perovskite SrSnO3, (001) film at -3% biaxial strain, space group I4/mcm, pseudocubic axes a ≤ b, single domain at 0 K and fixed strain
functional: GGA-PBEsol
remark: not checked against measurements; its symmetry isn't settled
mean static permittivity: 17.3
static permittivity normal to the film: 17.8
static permittivity along a: 17.1
static permittivity along b: 17.1
static permittivity along c: 17.8